With r²SCAN, we obtain for an In atom (with a share of the trapped electrons; neighbours O at 2.08, 2.09 and 2.20 Å; nearest metal In at 2.75 Å; 2.76 Å from the defect) at interstitial H (charge -1; as a hydroxyl; nearest metals Zn at 2.4 Å, Ga at 2.4 Å, Zn at 2.5 Å, In at 2.7 Å and In at 2.8 Å) in amorphous InGaZnO4 (remark: a learned potential made the glass; metals trap two of the electrons, and in HSE06 such forms are almost never as stable as charge +1) an additional s electron count in the atom's sphere compared with its defect-free value of 0.16.